Simulation summary

We ran DFT (r2SCAN) on As2 Br2 Mn1 V1 (No. 6) (at 1.5 gigapascals) and found that its net magnetic moment is 0.69 μB per atom. When Ge4 S2 Se1 Te1 (No. 6) (ε_biax = +1% in the (001) plane) is calculated with rev-vdW-DF2, the volume is 24.0 Å³ per atom. We ran DFT (PBE) on Mo3 Si2 Zr3 (No. 155) (ε_biax = +1% in the (0001) plane) and found that its theoretical band gap is 0.00 eV. We ran DFT (PBE) on Cl1 Mg2 P1 (No. 115) (in the Co2PCl lattice) and found that its theoretical band gap is 0.00 eV. We ran MACE-MPA-0 (machine-learned potential) on Hf3Zr3C4 (P3m1) and found that its formation energy is -0.76 eV per atom. When NaAg2MnF6 (P21/c) is calculated with PBE+U, the lattice constant a is 5.795 Å, the lattice constant b is 5.998 Å, the lattice constant c is 9.937 Å and the β of the conventional cell is 124.5 °. When Rb6ClBr5 (C2/m) (+1% biaxial strain in the (100) plane, other dimensions held) is calculated with DFT (r2SCAN) (remark: doubtful), the hole mass (harmonic mean over directions) is 1.257 m_e. We ran PBE+D3(BJ) on indium monosulfide (No. 187) and found that its density is 4.651 g/cm³, its mean distance to the nearest neighbour is 2.534 Å, its lattice constant a is 3.882 Å, its lattice constant c is 16.07 Å and its mean distance from the S site to its 3 nearest neighbours is 2.534 Å. In the lab, InS (orthorhombic, Pnnm) shows a density of 5.2 g/cm³ (298 K). When As1 Ga1 In1 N1 (No. 160) is calculated with DFT (PBE), the formation energy is 0.03 eV per atom. We ran DFT (r2SCAN) on Al1 C3 Hf5 Si1 (No. 160) and found that its volume is 15.3 Å³ per atom. We ran PBE0@PBE on Al2 La1 Lu1 O6 (No. 121) and found that its theoretical band gap is 6.33 eV. When a sheet of SnSe is calculated with DFT (PBE), the electron affinity is 3.40 eV.